Computed values

ZnHgS2 (P21/m) | rev-vdW-DF2 | energy of formation: -0.43 eV per atom